Calculated properties

[r2SCAN+rVV10] substrate-free Hf₀.₅Zr₀.₅O₂ film with a thickness of 8 cation layers, cut parallel to the (011) plane of the polar Pca21 crystal, polarization along the c axis, alternating Hf/Zr layers, per 37 Å² surface cell: 3 adsorbed H₂O per side, 1 H⁺ moved from the positive to the negative side (remark: not checked against measurements): ⟨d_M–O⟩ for μ_3-O at the negative polar surface = 2.10 Å, average Bader charge of O bonded to 3 cations at the negative polar face = -1.30 e, average M–OH bond length for OH attached to 1 metal center at the P− surface = 2.13 Å, average Bader charge of OH coordinated to 1 cation on the negatively polarized surface = -0.69 e, avg. OH–cation bond length (CN 2, negative polar face) = 2.22 Å, average QTAIM charge of OH with 2 cation neighbors at the surface with negative polarization charge = -0.71 e